Calculated properties

With r²SCAN on HSE06 geometries, we obtain for a Cu_{Si} center in quartz (silicon dioxide) (P3_221) (charge -1, spin 1, about C2 symmetry, nucleus: Cu with 4 O at 1.81 to 1.82 Å, part of the defect and with the most spin) (remark: transition-metal guests' couplings missed their lab check; much of the isotropic part may be the PAW potential's error; the orbital term is left out, and may be large) an A_iso(⁶³Cu) of -205 MHz.
With r²SCAN + a Boltzmann size-effect model, we obtain for C14 Os2Sc (monocrystalline with (11-20) top facet, current flow in the plane of that facet and normal to [0001], zero surface specularity) (remark: not checked against measurements; its bulk resistivity comes from a calculation that missed its lab check; the mean free path is too short for Boltzmann transport to be reliable) a resistivity of a 5 nm wide square wire at 295 K of 137 μΩ·cm, a resistivity of a 10 nm wide square wire at 295 K of 120 μΩ·cm and a resistivity of a 20 nm wide square wire at 295 K of 112 μΩ·cm.
Calculations on the prereaction complex for the ligand exchange MoO2Br2(g) + AlI3(g) → MoO2BrI(g) + AlBrI2(g) (in the singlet electronic state) with ωB97M-V//ωB97X-D3(BJ) (remark: not checked against measurements) yield an enthalpy change from the free reactants at 298 K of -74.3 kJ mol⁻¹.
With r²SCAN+rVV10, we obtain for (Al, F) co-doped rutile TiO2 with 1 Al replacing Ti and 1 F replacing O in 8 formula units (most stable candidate in the search, (101) layer of P1 symmetry locked in plane to the IrO2 lattice) (remark: not checked against measurements; for one orientation of the dopants) a Ti effective coordination number of 5.7, a Δr_max(Ti) from the ideal site of 0.21 Å, a Δr_max(O) from the ideal site of 0.09 Å and a Δr_max(F) from the ideal site of 0.11 Å.
Calculations on the SiCl(AsH3)⁺ + Cl + 2e⁻ channel in electron ionization of gaseous SiCl2(AsH3) with PBE0-D3(BJ)//ωB97X-D3(BJ) (remark: not checked against measurements) yield a minimum energy thermochemically required for the reaction at 0 K of 10.81 eV.
With LAK on r²SCAN geometries, we obtain for a Zn atom (bonded to 4 O; 2.43 Å from the defect) at interstitial H (charge +1; as a hydroxyl; nearest metals Zn at 2.4 Å, In at 2.7 Å, In at 2.7 Å, In at 2.7 Å and Ga at 3.4 Å) in non-crystalline In–Ga–Zn oxide with [In]:[Ga]:[Zn] = 3:1:2 (remark: such values missed their lab check; a learned potential made the glass; the sign means little, as η is near 1) a C_Q (e²qQ/h) of ⁶⁷Zn of -20.0 MHz.
Calculations on the gas-phase oxidative addition Rh(MeCp) + SiH2Cl2 → Rh(SiH2Cl)(MeCp)Cl with ωB97M-V//ωB97X-D3(BJ) (remark: this method missed its lab check on transition metals' reaction enthalpies) yield a ΔH of reaction at 298 K of -162.5 kJ mol⁻¹, a reaction free energy ΔG at 100 °C and 1 bar of -95.0 kJ mol⁻¹, a reaction free energy ΔG at 200 °C and 1 bar of -75.8 kJ mol⁻¹, a reaction free energy ΔG at 300 °C and 1 bar of -56.6 kJ mol⁻¹ and a reaction free energy ΔG at 400 °C and 1 bar of -37.5 kJ mol⁻¹.
Calculations on hexafluorobutadiene adsorbed on bare NiSi(010), in the setting Pnma, whose b is the shortest axis (molecular adsorption, coverage 0.89 nm⁻²) with vdW-DF2 (remark: the thin slab distorts; the surface is metastable, as it has a lower form; at best metastable, as a reacted form is lower in r2SCAN+rVV10) yield a closest bonding distance of adsorbate C to surface Si of 2.00 Å.
Calculations on an O atom (bonded to 2 Ga and 1 Zn; 2.60 Å from the defect) at an O vacancy holding two H (charge 0; as two H on metals; the missing O was bonded to 1 In, 1 Ga and 2 Zn; nearest metals Zn at 1.7 Å, Ga at 1.9 Å, Zn at 2.3 Å, In at 2.4 Å and Zn at 3.5 Å) in non-crystalline In–Ga–Zn oxide with [In]:[Ga]:[Zn] = 1:3:2 with r²SCAN (remark: not checked against measurements; a learned potential made the glass; with the core hole its sign may differ) yield an O 1s binding energy shift without final-state effects, relative to the O average in the defect-free film of 0.24 eV and an initial-state O 1s core-level shift (CLS) from the same atom's binding energy in the pristine structure of 0.01 eV.
Calculations on randomly distributed Al vacancies in copper dialuminide (I4/mcm) (defect-to-lattice-site ratio 6.2:100, corresponding to 9% of the aluminum positions) with LDA on PBEsol geometries yield a density of states at the Fermi level of 0.37 states/(eV atom).
With r²SCAN, we obtain for B interstitial at the perfect 60° dislocation in elemental silicon (Fd-3m) (Burgers vector 1/2⟨110⟩, line along ⟨110⟩, glide plane (111), core structure: glide set, with a 5/7 ring and its core atoms paired along the line, one defect per 15.4 Å of line) (remark: not checked against measurements) a Fermi level above the bulk VBM at which the defect in the bulk changes between charge states +1 and -1 of 0.64 eV.
With rev-vdW-DF2//r²SCAN+rVV10, we obtain for SiH2Cl2 adsorbed on amorphous InGaZnO4 with 6.9 OH per nm² (coverage 0.86 per nm², reacted: split into SiH2Cl (on O) and Cl (on Ga), 1 Si-Cl bond opened) (remark: not checked against measurements; one small patch, and a learned potential made the glass; the surface is metastable, as it has a lower form; other products may be lower) a reactive adsorption energy E_ads vs. gas-phase adsorbate (more negative = stronger binding) of -2.01 eV.
With HSE06 on r²SCAN+rVV10 geometries, we obtain for tetragonal (P42/nmc) Hf0.5Zr0.5O2:Sc with Sc at a cation-site fraction of 6.25% and compensating V_O at an O-site fraction of 1.56% (epitaxially strained to the (111) plane of the polar phase at -2% biaxial strain, in its own lowest-energy orientation, single Hf15Zr15Sc2O63 SQS) (remark: not checked against measurements; the tetragonal cell is distorted, and is tetragonal only on average) a computed VBM–CBM gap (counting any defect levels) of 5.49 eV.
Calculations on gaseous RhCl2(NH2) (name: amidodichlororhodium) with r²SCAN-D4//ωB97X-D3(BJ) (remark: a ground state's spin is unsure) yield an electronic energy of the triplet state with respect to the singlet state of 0.01 eV.
Calculations on CH3CH2CH2C adsorbed on Ir(111) with r²SCAN+rVV10//rev-vdW-DF2 (remark: the same calculation in rev-vdW-DF2 missed its lab check) yield a formation energy (reference species: CH4(g), H2(g)) of 1.95 eV.
With r²SCAN, we obtain for a W_{Zr} center in ordered Hf0.5Zr0.5O2 (P-1) (atomically ordered alloy) (remark: this charge state isn't settled) a r_min(W–O), charge state q = -2 of 2.09 Å and a displacement of W from the lattice site in charge state -2 of 0.20 Å.